Formula	Symmetry	Case	Functional	Cell volume per atom [Å³ per atom]
CaRhP	P6$_3$/mmc	-	r²SCAN	19.5
Si2S3O	C2	-	r²SCAN	20.6
B4PAsSb2	I-42m	+3% biaxial strain in the (001) plane	TM	15.5
Hg$_4$Zn$_2$S$_3$Se$_3$	P3m1	-1.5% biaxial strain in the (0001) plane	GGA-PBEsol	24.4
Ni$_5$Pd$_3$Ag$_2$	C2	-	SevenNet-l3i5 (machine-learned potential)	13.7
PtO2	Pa-3	-	PET-MAD-S 1.6 (machine-learned potential)	9.9
ordered Mg$_{0.5}$Zn$_{0.5}$O	I4$_1$/amd	at 7.5 GPa	rigid-ion Morse (force field)	8.9
CsNaPbF$_6$	P312	-	r2SCAN+rVV10	20.8